r²SCAN predicts that C on N's site next to Ca on Al's site in wurtzite AlN (space group P63mc) (in its lowest form at each charge) (remark: not checked against measurements) has a relaxation volume (charge -1, Fermi level at the valence band top) of 15.7 Å³, a relaxation volume (charge -1, Fermi level at the conduction band bottom) of 9.0 Å³, a slope of the formation energy with tensile biaxial strain in the (001) plane (charge -1, Fermi level at the valence band top) of -514 meV/% and a slope of the formation energy with tensile strain under uniaxial stress along [100] (charge -1, Fermi level at the valence band top) of -183 meV/%.
DD-r²SCAN predicts that Ge on C's site next to interstitial C in C (space group Fd-3m) (in its lowest form at each charge) has a relaxation volume (charge +1, Fermi level at the valence band top) of 21.1 Å³, a relaxation volume (charge +1, Fermi level at the conduction band bottom) of 22.0 Å³, a slope of the formation energy with tensile biaxial strain in the (001) plane (charge +1, Fermi level at the valence band top, minimum over orientations) of -1270 meV/%, a slope of the formation energy with tensile biaxial strain in the (001) plane (charge +1, Fermi level at the valence band top, maximum over orientations) of -772 meV/%, a slope of the formation energy with tensile strain under uniaxial stress along [110] (charge +1, Fermi level at the valence band top, minimum over orientations) of -661 meV/% and a slope of the formation energy with tensile strain under uniaxial stress along [110] (charge +1, Fermi level at the valence band top, maximum over orientations) of -333 meV/%.
DD-r²SCAN gives the aluminum–carbon complex (Al_Ge–C_Ge) in diamond-cubic Ge (space group Fd-3m, #227) (minimum-energy configuration at every charge state) a relaxation volume (charge -1, Fermi level at the valence band top) of -26.0 Å³, a relaxation volume (charge -1, Fermi level at the conduction band bottom) of -33.7 Å³, a slope of the formation energy with tensile biaxial strain in the (001) plane (charge -1, Fermi level at the valence band top) of 156 meV/% and a slope of the formation energy with tensile strain under uniaxial stress along [110] (charge -1, Fermi level at the valence band top) of 76 meV/%.
DD-r²SCAN gives B on Be's site next to Li on Be's site in wurtzite BeO (space group P63mc) (in its lowest form at each charge) (remark: not checked against measurements) a relaxation volume (charge 0) of 1.6 Å³, a slope of the formation energy with tensile biaxial strain in the (001) plane (charge 0) of -56 meV/%, a slope of the formation energy with tensile strain under uniaxial stress along [100] (charge 0, minimum over orientations) of -35 meV/% and a slope of the formation energy with tensile strain under uniaxial stress along [100] (charge 0, maximum over orientations) of -14 meV/%.
HSE06 predicts that the gold–oxygen complex (Au_Si–O_i) in diamond cubic Si (minimum-energy configuration at every charge state) has a relaxation volume (charge +1, Fermi level at the valence band top) of 13.5 Å³, a relaxation volume (charge +1, Fermi level at the conduction band bottom) of 10.7 Å³, a slope of the formation energy with tensile biaxial strain in the (001) plane (charge +1, Fermi level at the valence band top, minimum over orientations) of -186 meV/%, a slope of the formation energy with tensile biaxial strain in the (001) plane (charge +1, Fermi level at the valence band top, maximum over orientations) of 59 meV/%, a slope of the formation energy with tensile strain under uniaxial stress along [110] (charge +1, Fermi level at the valence band top, minimum over orientations) of -151 meV/% and a slope of the formation energy with tensile strain under uniaxial stress along [110] (charge +1, Fermi level at the valence band top, maximum over orientations) of 72 meV/%.
r²SCAN predicts that the magnesium–fluorine complex (Mg_Si–F_i) in 4H-SiC (minimum-energy configuration at every charge state) (remark: the spin is unsure; not checked against measurements) has a relaxation volume (charge +1, Fermi level at the valence band top) of 15.4 Å³, a relaxation volume (charge +1, Fermi level at the conduction band bottom) of 15.8 Å³, a slope of the formation energy with tensile biaxial strain in the (001) plane (charge +1, Fermi level at the valence band top) of -324 meV/%, a slope of the formation energy with tensile strain under uniaxial stress along [100] (charge +1, Fermi level at the valence band top, minimum over orientations) of -133 meV/% and a slope of the formation energy with tensile strain under uniaxial stress along [100] (charge +1, Fermi level at the valence band top, maximum over orientations) of -128 meV/%.
HSEsol predicts that the gallium–antimony complex (Ga_Sn–Sb_Sn) in tetragonal rutile SnO2 (minimum-energy configuration at every charge state) (remark: not checked against measurements) has a relaxation volume (charge 0) of -7.3 Å³, a slope of the formation energy with tensile biaxial strain in the (001) plane (charge 0) of 91 meV/% and a slope of the formation energy with tensile strain under uniaxial stress along [100] (charge 0) of 18 meV/%.
r²SCAN predicts that the nitrogen–tantalum complex (N_O–Ta_Hf) in ZrHfO4 (space group Pc, #7) (ordered phase of the alloy, minimum-energy defect configuration at each q) (remark: not checked against measurements) has a relaxation volume (charge -2, Fermi level at the valence band top) of 5.5 Å³, a relaxation volume (charge -2, Fermi level at the conduction band bottom) of 1.3 Å³, a slope of the formation energy with tensile biaxial strain in the (001) plane (charge -2, Fermi level at the valence band top) of -66 meV/% and a slope of the formation energy with tensile strain under uniaxial stress along [100] (charge -2, Fermi level at the valence band top) of 20 meV/%.
r²SCAN gives H migration by the interstitial mechanism in NbB2 (space group P6/mmm) (at the highest saddle for diffusion in three dimensions, H next to 2 B) (remark: the real crystal is probably full of vacancies, unlike this ideal one; rough, from a coarse k-mesh) a relaxation volume of 4.1 Å³.
DD-r²SCAN gives the tin–sodium complex (Sn_Si–Na_i) in alpha-quartz SiO2 (space group P3221, #154) (minimum-energy configuration at every charge state) (remark: depends on the cell's size; not checked against measurements) a relaxation volume (charge 0) of 42.7 Å³.
r²SCAN predicts that interstitial Mo in rutile GeO2 (space group P42/mnm) (in the lowest form on its migration path) (remark: a rival form or path lies close; not checked against measurements) has a relaxation volume (charge +2, Fermi level at the valence band top) of 31.1 Å³ and a relaxation volume (charge +2, Fermi level at the conduction band bottom) of 47.6 Å³.
DD-r²SCAN predicts that the hafnium–vacancy complex (Hf_Si–Va_N) in beta-Si3N4 (space group P63/m, #176) (minimum-energy configuration at every charge state) (remark: not checked against measurements) has a relaxation volume (charge 0) of 6.6 Å³.